Formula	Symmetry	Case	Functional	Remark	Result
Si$_4$GeC$_3$	P$\bar{4}$3m	-	vdW-DF-cx	doubtful	density of states N(E) averaged over approximately E$_F$ ± 0.4 eV 0.112 states/eV per atom
calcium magnesium silicide	Pnma	-	GGA-PBE	-	calculated gap between the highest occupied and lowest unoccupied levels 0.000 eV
Ti3CN2	C2/m	-	GGA-PBEsol	-	lowest zone-center optical phonon frequency (negative if imaginary) 213.6 1/cm
vanadium tetrafluoride	P2$_1$/c	-	LDA	-	maximum site-projected spin moment 1.066 μ_B
rubidium hexaiodoplatinate	Fm$\bar{3}$m	(111)-oriented surface, thickness t = 6.4 Å	HSE06@PBE	-	electron affinity χ 4.4 eV
PbLi$_2$GeS$_4$	I$\bar{4}$2m	neutral Pb monovacancy ($\mathrm{V_{Pb}}$), 32-atom supercell, referenced to the pure elements	PET-OMat-S (machine-learned potential)	-	formation energy E$_f$ 3.5 eV
Ag₂CeAs₂	#164	(112̄0) surface, 4.4 Å film	GGA-PBE	-	mean nearest-neighbor separation 2.668 angstrom; film thickness (nucleus to nucleus) 2.334 angstrom; min. internuclear distance 2.623 angstrom
AlMoB MAB phase	-	(001)-oriented surface, thickness t = 4.6 Å	PET-OMAD-S (machine-learned potential)	-	γ$_{surf}$ 2.8 J m⁻²